| Compound | Space group | Case | Method | Remark | Result |
|---|---|---|---|---|---|
| SnGe7Se3Te5 | Pm | P substituting for Te (site 2 of 5), 1 in 10 | DFT (PBEsol) | - | substitution energy 0.42 eV |
| monoclinic AlSc$_4$YN$_6$ | C2/m | Sr-for-Sc substitution (site 1 of 2), 1 of 16 replaced | DFT (r2SCAN) | - | lattice constant a 10.08 Å; lattice constant b 4.587 Å; lattice constant c 6.437 Å; mean distance from the doped site to its 6 nearest neighbours 2.482 Å; change in volume per atom 2.215 % |
| YCoGe2 | Cmcm | (100) surface, 6.1 Å film | hybrid DFT (HSE06) | - | work function 4.14 eV |
| thiospinel FeLu$_2$S$_4$ | - | Se-for-S substitution, 1 of 16 replaced | DFT (PBEsol) | - | lattice constant a 10.66 Å; mean distance from the doped site to its nearest neighbour 2.412 Å; change in volume per atom 0.840 % |
| orthorhombic AgAuSr | Pnma | - | PET-OMat-S (machine-learned potential) | - | lowest optical phonon at the zone centre (negative if imaginary) 31.42 cm⁻¹ |
| monoclinic NbAlO$_4$ | - | (110) facet, 7.2-Å-thick slab | DFT-LDA | - | electron affinity 3.72 eV |
| hexagonal Li$_3$As | P6$_3$/mmc | (0001) facet, 15.6-Å-thick slab | evGW0@r²SCAN | - | calculated smallest direct gap 2.574 eV |
| monoclinic Nb$_2$Ta$_4$HfC$_7$ | C2/m | neutral Ta on the Nb site, 28 atoms/cell | hybrid DFT (HSE06) | - | density of states within about 0.4 eV of the Fermi level 0.251 states/eV per atom |
| La8GeTe4S3 | R-3m | neutral La vacancy (next to 1 Ge, 2 S and 3 Te), 32-atom cell, from the pure elements | DFT (PBEsol) | - | defect formation energy 3.10 eV |
| Ga2PSb | Cm | (010) surface, 10.2 Å film | hybrid DFT (HSE06) | - | electron affinity 3.96 eV |
| monoclinic ordered Mg$_{0.4}$Cd$_{0.6}$Se | Cm | As-for-Se substitution (site 1 of 5), 1 of 15 replaced | r²SCAN+D3(BJ) | doubtful: it includes the strain energy of another functional's geometry | substitution energy 2.56 eV |
| ZrTi7C4 | Pm | neutral C vacancy (site 1 of 3), 36-atom cell | hybrid DFT (HSE06) | - | density of states within about 0.4 eV of the Fermi level 0.506 states/eV per atom |